Calculated properties

AuInSb (F-43m)
functional: SevenNet-0 (machine-learned potential)
speed of sound (longitudinal, polycrystalline): 2.340 km/s
transverse sound velocity v_t of the polycrystalline aggregate: 0.390 km/s
Debye temperature from elastic constants: 44.82 K